Calculated properties

amorphous indium gallium zinc oxide with an atomic ratio of In:Ga:Zn = 10:1:1, O atom (bonded to 4 In; 2.74 Å from the defect) (the higher in coupling of 2 such) at an O vacancy holding one H (charge +1; as H on metal; the missing O was bonded to 4 In; nearest metals In at 2.2 Å, In at 2.2 Å, In at 2.3 Å, In at 2.3 Å and In at 3.4 Å) by LAK on r2SCAN geometries (remark: such values missed their lab check; a learned potential made the glass) => ¹⁷O quadrupole coupling constant (C_Q) 2.83 MHz